Simulation summary

Q: What does DFT-PBE give for the (11-20) facet of V<sub>2</sub>CSi [R-3m, no. 166] (8.6 Å film)?
A: The N(E) within ~0.2 eV of E<sub>F</sub> is 0.756 states/eV per atom.